Simulation summary

Calculations on perovskite SrTiO3 ((001) film at 0% biaxial strain, space group Cc, pseudocubic axes a ≤ b) with r²SCAN+rVV10 (remark: not checked against measurements; functionals disagree on how polar it is; the cell is polar, so this may be a frozen ferroelectric's response; its symmetry isn't settled; omits the quantum motion that keeps real SrTiO3 non-polar) yield an ionic polarization from formal charges of 9.3 μC/cm².
With DFT (LDA), we obtain for rutile TiO2 with 2 Al_Ti and 1 V_O per 16-f.u. cell (coherent (110) epitaxy on MoO2, most stable of the configurations tested, P1, ideal rutile setting with a ≤ b) (remark: not checked against measurements; the rutile cell can't hold a distortion that may lower it; functionals disagree on whether it's polar; for one orientation of the dopants; the cell is polar, so this may be a frozen ferroelectric's response; undoped rutile TiO2 comes out much too soft; includes local shifts around the defects) an ionic polarization from formal charges of 7.2 μC/cm².
Calculations on the perovskite polymorph of BaTiO3 ((110) film, -2% biaxial epitaxial strain, Amm2, a_pc ≤ b_pc) with r²SCAN+rVV10 (remark: not checked against measurements; the cell is polar, so this may be a frozen ferroelectric's response) yield an ionic polarization from formal charges of 20.8 μC/cm².